With r2SCAN+rVV10, we obtain for zinc blende GaN with Be on 4.17% of the cation sites and Si on 4.17% of the cation sites (stress-free, one quasi-random Ga44Be2Si2N48 cell) a cell volume divided by the number of cation sites of 22.11 Å3.
Calculations on a complex of one oxygen vacancy and 2 hydrogen atoms near the interface of HfO<sub>2</sub> on GaN(0001) (interface 1 between GaN (Ga face, (0001)) and amorphous HfO<sub>2</sub>, 0.8 Å into the HfO<sub>2</sub>) with DFT (r2SCAN) (remark: one site in one model; includes a wider rearrangement of the stack; a lower structure may be missing; the passivant doesn't stay bonded at the defect; not checked against measurements) yield a binding energy (positive if bound) relative to 2 separate atoms of interstitial H 4.6 Å into the amorphous HfO2 (Fermi level at the VBM of GaN) of -1.72 eV.
With PW6B95-D3(BJ)//ωB97X-D3(BJ) (ωB97X-V for some structures), we obtain for gas-phase ligand exchange between ReCl<sub>5</sub> and BH<sub>3</sub> to form ReHCl<sub>4</sub> and BH<sub>2</sub>Cl (remark: not checked against measurements; strong spin-orbit coupling is left out) a TS enthalpy at 298 K vs. separated reactants (triplet path, step 1 of 2) of -10.1 kJ mol⁻¹.
With HSE06 on r2SCAN geometries, we obtain for an In atom (neighbours O at 2.07, 2.11 and 2.12 Å; nearest metal Ga at 2.96 Å; 1.72 Å from the defect) with the most spin in its sphere at an O vacancy with one H 4.1 Å away (charge 0; as H on metal; the missing O was bonded to 1 In and 2 Ga; the metals nearest to the vacant site are In at 1.7 Å, Ga at 2.3 Å, Zn at 2.3 Å, Zn at 3.8 Å and Ga at 3.8 Å) in low-density a-InGaZnO<sub>4</sub> model with ρ = 4.75 g·cm⁻³ (remark: not checked against measurements; a learned potential made the glass; this method's Ga and In couplings were 30 to 70% too small in two measured radicals; the isotropic part lacks core polarization; this form is never the stable one in HSE06) an A<sub>iso</sub>(¹¹⁵In) of 5619 MHz, a smallest-magnitude principal value of the ¹¹⁵In hyperfine tensor of 5515 MHz, a second-strongest principal hyperfine coupling to the indium-115 nucleus of 5519 MHz and a ¹¹⁵In A-tensor principal value (largest by absolute value) of 5822 MHz.
Calculations on a Zn atom (bonded to 4 O; 2.46 Å from the defect) at interstitial H (charge +1; as a hydroxyl; nearest metals Zn at 2.3 Å, Zn at 2.5 Å, Zn at 2.5 Å, Zn at 2.6 Å and Zn at 2.7 Å) in gallium zinc oxide (amorphous, 1 Ga per 5 Zn) with DFT (r2SCAN) (remark: such values missed their lab check; a learned potential made the glass) yield a ⁶⁷Zn quadrupole coupling constant (C_Q) of -26.4 MHz and an electric field gradient asymmetry parameter of 0.48.
With r2SCAN+rVV10, we obtain for (allyl)(cyclopentadienyl)palladium adsorbed on bare Cu(111) (molecular adsorption, coverage 1.14 nm⁻²) (remark: partly dissociated, with a bond stretched by over 18%) a largest C-C bond length change, adsorbed minus free molecule of 0.062 Å and a largest C-H bond length change upon adsorption of 0.041 Å.
Calculations on beryllium volume diffusion in crystalline fcc rhodium with DFT (r2SCAN) (remark: this method missed its lab check) yield an activation energy of diffusion, E<sub>a</sub>, with any defect formation energy included of 3.01 eV.
With r2SCAN on r2SCAN+rVV10 geometries, we obtain for a free-standing (-111) film of 6 cation layers cut from monoclinic (P21/c) ZrO2 (with 2 H2O taken up on each face, doped with 2 La for Zr and 1 O vacancy per 44 Å² cell, dopants in the outermost cation layer) (remark: not checked against measurements; includes a lasting rearrangement of the host; sensitive to the arrangement of H) a change in vacuum-level offset upon doping (face nearer the dopants minus far face) of -0.34 eV.
With RPBE//rev-vdW-DF2, we obtain for the reaction CH3OH* → CH3O* + H* on Mo(110) precovered with 6.2 I per nm² (1.12 nm² cell) (remark: any barrier to entering the layer is left out) a transition-state level on the energy profile, with the gas-phase reactant as zero of 0.86 eV.
With PBEsol + Landauer transport, we obtain for the Mn-on-Al substitutional defect at a CsCl-type RuAl Σ5 (210)[001] symmetric tilt CSL boundary (2.51 solute atoms/nm²) (remark: the same calculation in r2SCAN missed its lab check on pure metals' clean boundaries; what a magnetic solute adds depends strongly on the functional; may not be converged) a Δγ<sub>GB</sub> (specific resistance change from the clean GB) of 0.19 fΩ m², an area-specific resistance of 1.89 fΩ m², a mean electron reflection probability of 71.7 % and an area-normalized Landauer conductance of 0.3794 ×10¹⁵ S/m².
With B3LYP-D4/C-PCM with 12 explicit outer waters, we obtain for the water-solvated [Ru(C<sub>10</sub>H<sub>13</sub>N<sub>2</sub>O<sub>8</sub>)(H<sub>2</sub>O)] complex (octahedral, doublet, ligand bound by 2 amine N and 3 carboxyl O, protonated at carboxyl O; ligand, in any protonation state: ethylenediaminetetraacetate) an average distance from ruthenium to the coordinated carboxyl oxygen of 2.020 Å, a Ru–N(ligand amine) distance (mean) of 2.115 Å, an average Ru–OH₂ bond length of 2.135 Å, a number of hydrogen bonds donated to outer-sphere water molecules of 2 and a H-bond count with outer waters (solute as acceptor) of 6.
With HSE06 on r2SCAN+rVV10 geometries, we obtain for P21/c monoclinic ZrO<sub>2</sub> with 3.12% La and 3.12% Sc cation-site substitution and 1.56% compensating O-site vacancies (stress-free, Zr<sub>30</sub>LaScO<sub>63</sub> SQS supercell, one configuration) (remark: not checked against measurements) an energy above the polar orthorhombic phase (Pca2_1) of -48.9 meV per formula unit.
With DFT (r2SCAN), we obtain for a Ga atom (bonded to 5 O; to 4 O without the defect; 3.22 Å from the defect) at interstitial H (charge -1; as a hydroxyl; nearest metals Ga at 2.4 Å, Ga at 2.6 Å, Zn at 2.7 Å, Ga at 2.8 Å and Ga at 2.8 Å) in amorphous Ga-Zn oxide (Ga:Zn = 1:1) (remark: not checked against measurements; a learned potential made the glass; metals trap two of the electrons; without the cell's charged background, about 0.2 eV higher per unit of positive charge; with the core hole its sign may differ) an initial-state Ga 1s core-level binding energy shift relative to the Ga average in the defect-free film of 0.14 eV and an initial-state contribution to the Ga 1s binding energy shift, referenced to the same atom with no defect present of -0.10 eV.
Calculations on the second transition state for Si–O bond cleavage in Si(OH)<sub>3</sub>-OSi(OH)<sub>3</sub> (SiO<sub>2</sub> cluster model) by HF in aqueous solution (no further explicit waters, etchant at 1 mol/L, associative path; at this point: Si-O breaks and H transfer) with ωB97M-V/SMD//B3LYP-D4 yield a Wiberg bond order between the central Si and the leaving O of 0.12, a partial charge on the central Si from IAO population analysis of 2.00 e and an IAO-derived partial atomic charge on the O being displaced of -1.11 e.
With rev-vdW-DF2, we obtain for the reaction SiH3OCH(CH3)2* → CH3CH(CH3)O* + SiH3* on Si/Ti-terminated C54-TiSi2(131) (axes a < b < c) (remark: this method missed its lab check; no saddle, as the path falls straight to the products; the top lies below the separated reactants or products) an E<sub>max</sub>(proposed path) − E(adsorbed reactant) of -0.02 eV and a top of the proposed energy profile, with the gas-phase reactant as the zero of energy of -1.94 eV.
Calculations on an O atom (bonded to 1 In and 2 Zn; 3.81 Å from the defect) at two interstitial H from a split H2 (charge 0; as one H on metal and a hydroxyl; the metals nearest to either H are Zn at 1.6 Å, Zn at 2.3 Å, Zn at 2.4 Å, Zn at 2.4 Å and Zn at 2.6 Å) in amorphous In-Zn oxide (In:Zn = 1:3) with LAK on r2SCAN geometries (remark: such values missed their lab check; a learned potential made the glass) yield an oxygen-17 quadrupolar coupling C_Q of 2.23 MHz.
With rev-vdW-DF2, we obtain for the band of the Ir-H stretch of IrH bonded to 9 Ir and Si (one mode per cell) at the reacting site after the step SiH2Cl* → SiH2* + Cl* (earlier: SiH2Cl2 dissociates at its bond to Cl) on bare Ir(111) (1.0 nm² cell) (remark: one H had left the Si atom beforehand, which the equation doesn't show; the product may have lower forms) a d<sub>avg</sub> of the bonds involved in the stretching mode of 1.613 Å.
Calculations on the reaction SiHBr3* → SiBr3* + H* on Si-terminated Mo5Si3(110) with r2SCAN+rVV10//rev-vdW-DF2 (remark: the same calculation in rev-vdW-DF2 missed its lab check; the saddle is mainly another motion than the bond's breaking) yield a barrier height from the adsorbed reactant to the transition state of 0.08 eV and a transition-state level on the energy profile, with the gas-phase reactant as zero of -0.46 eV.
Calculations on an O atom (bonded to 4 In; 3.62 Å from the defect) at interstitial H (charge -1; as H on metal; nearest metals In at 1.9 Å, In at 2.1 Å, In at 2.9 Å, In at 3.3 Å and In at 3.4 Å) in non-crystalline In<sub>2</sub>O<sub>3</sub> with DFT (r2SCAN) (remark: not checked against measurements; a learned potential made the glass; usually not the lowest form at this charge; without the cell's charged background, about 0.2 eV higher per unit of positive charge; with the core hole its sign may differ) yield an initial-state O 1s core-level binding energy shift relative to the O average in the defect-free film of -0.62 eV and an initial-state contribution to the O 1s binding energy shift, referenced to the same atom with no defect present of 0.06 eV.
With ωB97M-V/C-PCM//B3LYP-D4, we obtain for the aqueous cleavage of the Si-O bond of Si(OH)3-OPO(OH)2 (a cluster model of phosphosilicate glass) by HO2⁻ (keeping its O-O bond) (3 further explicit waters, etchant at 1 mol/L, associative path) (remark: this method missed its lab check) a Gibbs free energy of the reactant complex relative to the separated reactants at 25 °C of -97.2 kJ mol⁻¹, a ΔG<sub>TS1</sub> vs. isolated reactants (Si–O bond making plus 2 H transfers, T = 25 °C) of -27.4 kJ mol⁻¹, a Gibbs energy of the addition intermediate at 25 °C measured from the isolated reactants of -63.4 kJ mol⁻¹, a free energy of the second transition state (Si–O bond breaking) relative to the isolated reactants at 25 °C of -45.2 kJ mol⁻¹ and a Gibbs free energy of the product complex relative to the separated reactants at 25 °C of -79.9 kJ mol⁻¹.
Calculations on Zn<sub>i</sub> in WO<sub>3</sub> (P2<sub>1</sub>/c) with hybrid DFT (HSE06) (remark: a lower state may be missing; a less sure level; the host's gap is unsure; this method missed its lab check) yield an E<sub>c</sub> − ε(2+/+) of 0.17 eV.
Calculations on an As vacancy with added Cl near the interface of Al2O3 on As-terminated In0.5Ga0.5As(001) (1.1 Å into the In0.5Ga0.5As from interface 1, the upper As-terminated (001) face of In0.5Ga0.5As against Al2O3) with HISS (remark: one site in one model; not checked against measurements) yield a binding energy of Cl relative to a free Cl atom (positive if bound), charge state +2 before and after binding of 4.35 eV, a binding energy of Cl relative to a free Cl atom (positive if bound), charge state +1 before and after binding of 3.48 eV, an energy cost of removing the bound Cl as a free atom with the Fermi energy at the valence band edge E<sub>v</sub> of In<sub>0.5</sub>Ga<sub>0.5</sub>As of 3.68 eV, a Cl binding energy relative to the gas-phase atom (positive when bound, E<sub>F</sub> midway between the VBM and CBM of In<sub>0.5</sub>Ga<sub>0.5</sub>As) of 4.03 eV and a binding energy relative to an isolated Cl atom with the Fermi level at the conduction band minimum of In<sub>0.5</sub>Ga<sub>0.5</sub>As (positive = bound) of 3.61 eV.
With r2SCAN+rVV10, we obtain for the reaction Ge-Se + HF → Ge-F + H-Se of one molecule with one Ge-Se bond in glassy GeSe (one scissile bond of 2.55 Å selected for a low-lying transition state, with 2 Se around the target Ge and 2 Ge around the leaving Se, whose other bond is at 107° to it) (remark: this method missed its lab check on reaction energies; a learned potential made the glass; the attacked bond doesn't fully break) an overall reaction energy from the free gas molecule and guest-free glass to the product (negative if downhill) of -0.19 eV.
With ωB97M-V without VV10//ωB97X-D3(BJ), we obtain for gaseous W(CO)5(SMe2) (name: pentacarbonyl(dimethyl sulfide)tungsten) (remark: not checked against measurements) an α<sub>iso</sub> (static, electronic) of 26.2 Å3.